Calculations on the gas-phase reaction YCp2(SiMe3) → YCp2 + SiMe3 with PBE0-D3(BJ) yield an Y-Si bond length to the leaving ligand in the reactant of 2.922 Å, a Wiberg-Mayer bond order to the leaving group (total) of 0.72, a relaxed force constant (1/compliance constant) of the scissile bond of 83 N/m, a net charge on the dissociating ligand in the undissociated reactant from Bader analysis of -0.62 e and a ΔE_elec for dissociation into unrelaxed fragments of 257 kJ mol⁻¹. Calculations on the gas-phase reaction Y(SiH3)3 → Y(SiH3)2 + SiH3 with PBE0-D3(BJ) yield an Y-Si bond length to the leaving ligand in the reactant of 2.883 Å, a Wiberg-Mayer bond order to the leaving group (total) of 0.84, a relaxed force constant (1/compliance constant) of the scissile bond of 85 N/m, a net charge on the dissociating ligand in the undissociated reactant from Bader analysis of -0.61 e and a ΔE_elec for dissociation into unrelaxed fragments of 241 kJ mol⁻¹.